Simulation summary

α-quartz SiO2, (0001)-oriented surface, d_slab = 11.0 Å | optB88-vdW | valence band maximum below the vacuum level 8.62 eV; vs measured: SiO2 (amorphous): ionisation energy 9.4 eV
Ga2AsCl in Pmn21, (100) surface, 8.0 Å film | LDA | valence band maximum below the vacuum level 5.38 eV
HfSSe in Cm, no. 8, 2D form, 2L | PBE+D3(BJ) | valence band maximum below the vacuum level 5.67 eV
CuPt-ordered GaP0.5As0.5, (11-20)-oriented surface, d_slab = 4.0 Å | LDA | valence band maximum below the vacuum level 5.53 eV
tetragonal perovskite SrHfO3, (100)-oriented surface, d_slab = 8.6 Å | GGA-PBEsol | valence band maximum below the vacuum level 5.98 eV
B3N2P in Imm2, (100) surface, 5.5 Å film | LDA | valence band maximum below the vacuum level 6.06 eV
rock-salt CsCl in Fm-3m, no. 225, (001)-oriented surface, d_slab = 3.4 Å | GGA-PBE | valence band maximum below the vacuum level 5.65 eV; vs measured: CsCl (Pm-3m): ionisation energy 7.71 eV (photoelectric threshold)
ZrSiC2 in P63mc, no. 186, (10-10)-oriented surface, d_slab = 11.4 Å | GGA-PBE | valence band maximum below the vacuum level 3.04 eV
Cs4PBr in R-3m, no. 166, (11-20)-oriented surface, d_slab = 12.5 Å | GGA-PBE | valence band maximum below the vacuum level 1.92 eV
ordered In0.5Al0.5N in P3m1, no. 156, (11-20)-oriented surface, d_slab = 9.8 Å | PBE0@PBE | valence band maximum below the vacuum level 6.40 eV
Mg2ZnO3 in Immm, no. 71, (001)-oriented surface, d_slab = 18.1 Å | HSE06@PBE | valence band maximum below the vacuum level 5.80 eV
rock-salt PbSe, (110)-oriented surface, d_slab = 8.7 Å | GGA-PBE | valence band maximum below the vacuum level 4.66 eV
CsI, (001) film, about 8 Å thick, with K for the outermost Cs | GGA-PBE | valence band maximum below the vacuum level 5.72 eV
GeAsSe, 2D form | GGA-PBEsol | valence band maximum below the vacuum level 5.69 eV
YCrO3 in Pnma, (100) surface, 5.6 Å film | GGA-PBE (remark: not the ground state) | valence band maximum below the vacuum level 3.96 eV
KCdSb in P4/nmm, (100) surface, 11.9 Å film | HSE06+D3(BJ) | valence band maximum below the vacuum level 3.66 eV
InAl2PAs2 in Imm2, no. 44, (100)-oriented surface, d_slab = 6.1 Å | GGA-PBE | valence band maximum below the vacuum level 5.28 eV
Bi2Te3, sulfur on the tellurium site (6-fold site) in a sheet, 1 out of 21 | optB86b-vdW | valence band maximum below the vacuum level 5.59 eV
alpha-Ga2O3 in R-3c, no. 167, (0001)-oriented surface, d_slab = 6.7 Å | GGA-PBEsol | valence band maximum below the vacuum level 7.21 eV
cubic BP, (110)-oriented surface, d_slab = 11.3 Å | GGA-PBE | valence band maximum below the vacuum level 5.56 eV
LiInO2 in R-3m, no. 166, (11-20)-oriented surface, d_slab = 6.4 Å | LDA | valence band maximum below the vacuum level 5.91 eV
ordered Hf0.5Zr0.5O2 in P21/m, no. 11, (010)-oriented surface, d_slab = 7.2 Å | HSE06@PBE | valence band maximum below the vacuum level 7.17 eV
2H-SiC in P63mc, no. 186, (10-10)-oriented surface, d_slab = 16.0 Å, hydrogen termination | GGA-PBEsol | valence band maximum below the vacuum level 4.92 eV
GaAs, (110)-oriented surface, d_slab = 12.2 Å | SCAN | valence band maximum below the vacuum level 5.10 eV; vs measured: ionisation energy 5.5 eV (zinc blende, single crystal, (110) face, cleaved in UHV)